Formula & Symmetry & Functional & Formation energy referenced to the Pm phases of NbW3S3Se5 and NbMo3S3Se5 [meV/atom] \\
\hline
NbMo2WS3Se5 & Pm & LDA & -4.788 \\